DFT results

yttrium indium tin carbide (Y₄InSnC₂) in P6̄m2, (112̄0) surface, thickness t = 3.6 Å by PET-OMAD-S (machine-learned potential) -> surface formation energy 0.92 J/m2
palladium tin selenide (Pd₂SnSe₃) in P3̄m1, (0001) surface, thickness t = 5.0 Å by HISS (remark: doubtful: it includes the strain energy of another functional's geometry) -> surface formation energy 0.39 J/m2
hafnium oxide (Hf₃O) in P6₃22, (112̄0) surface, thickness t = 11.0 Å by DFT-HSE06 (remark: doubtful: it includes the strain energy of another functional's geometry) -> surface formation energy 2.63 J/m2
Ti2Sn in Pnma, (001) surface, 8.6 Å film by DFT-r2SCAN -> surface formation energy 1.82 J/m2
zirconium gold germanide (Zr₄AuGe) in P4/mcc, (101) surface, thickness t = 8.4 Å by DFT-PBEsol -> surface formation energy 1.81 J/m2
Cd₅S₂Se₃ in I4̄m2, (100) surface, thickness t = 8.5 Å by DFT-HSE06 -> surface formation energy 0.34 J/m2
niobium telluride (Nb₂Te₃) in C2/m, (010) surface, thickness t = 5.5 Å by DFT-HSE06 (remark: doubtful: it includes the strain energy of another functional's geometry) -> surface formation energy 0.75 J/m2
Y₂PtIn intermetallic in P4/mmm, (110) surface, thickness t = 10.0 Å by optB88-vdW (remark: doubtful: it includes the strain energy of another functional's geometry) -> surface formation energy 1.14 J/m2
Ti₄NbCo₅ intermetallic in P4/mmm, (110) surface, thickness t = 8.2 Å by DFT-r2SCAN (remark: doubtful) -> surface formation energy 2.35 J/m2
Sr₂CaAu intermetallic in Pnma, (100) surface, thickness t = 11.9 Å by DFT-HSE06 (remark: doubtful: it includes the strain energy of another functional's geometry) -> surface formation energy 0.53 J/m2
Nb5Se4 in I4/m, (101) surface, 6.4 Å film by DFT-HSE06 (remark: doubtful: it includes the strain energy of another functional's geometry) -> surface formation energy 1.31 J/m2
SnPtS₂Te₂ in Imm2, (110) surface, thickness t = 10.8 Å by WC (remark: doubtful: it includes the strain energy of another functional's geometry) -> surface formation energy 0.48 J/m2